Calculated properties

hexagonal perovskite barium nickelate, (112̄0) slab, thickness t = 8.4 Å / HSE06 / mean distance to the closest neighbouring atom: 1.997 Å / height difference between the highest and lowest nuclei in the film: 7.914 Å / minimum nearest-neighbour distance: 1.808 Å
Hf₃VTe₈ in R3̄m, no. 166 / GAM (remark: doubtful: it includes the strain energy of another functional's geometry) / formation enthalpy: -0.2 eV/atom
AgBi3Te4 in I4/mmm / MACE-MPA-0 (machine-learned potential) / formation enthalpy: -0.1 eV/atom
A15 Mo₃Ge, In_Mo center, 1 out of 24 / HSE06 / near-Fermi-level density of states (DOS, window half-width ≈ 0.4 eV): 0.415 states/eV per atom
Pd₁₂Zn₃Bi in P4/mmm, no. 123, Mg_Zn center (site 2 of 2), 1 out of 6 / PBEsol / substitution energy: -0.6 eV
L10 VIr in P4/mmm, no. 123, Cr_Ir center, 1 out of 16 / r2SCAN+rVV10 / near-Fermi-level density of states (DOS, window half-width ≈ 0.4 eV): 0.915 states/eV per atom / degree of spin polarisation around E_F: 7.84 % / net spin magnetic moment per cell: 4.164 μB / maximum local spin moment: 2.891 μB
VSn₃S₆Se₂ in Cm, no. 8, Cuᵢ× center, periodic cell with 24 atoms / r²SCAN / calculated ε(lowest unoccupied) − ε(highest occupied): 0.000 eV
Cd₆SeTe₅ in R3, no. 146 / LAK / calculated widest band gap in the vicinity of the Fermi level: 1.263 eV / calculated ε(lowest unoccupied) − ε(highest occupied): 1.263 eV